Calculated properties

[GW (G0W0@r2SCAN)] IrRh3P8 in P1: median energy of optical transitions = 4.282 eV
[PBEsol] As4BaGe2Sr3 in P2_1: median energy of optical transitions = 2.740 eV, mixing energy relative to Ba2GeAs2 and Sr2GeAs2 in the P21/c structure = 6.036 meV atom⁻¹
[B3PW91] Sr2PbS3 in C2/c: median energy of optical transitions = 5.919 eV
[rev-vdW-DF2] MoSSe in Pnnm: median energy of optical transitions = 3.614 eV
[EV93] SeZn in C222: median energy of optical transitions = 4.844 eV
[r2SCAN+rVV10] HS2V in R3m: median energy of optical transitions = 3.806 eV
[r2SCAN] Hf4Mg3N8Zn in C2: median energy of optical transitions = 6.761 eV, mixing energy relative to ZnHfN2 and MgHfN2 in the I-42d structure = 0.520 meV atom⁻¹
[TASK] TeSO4 in Ima2: median energy of optical transitions = 8.148 eV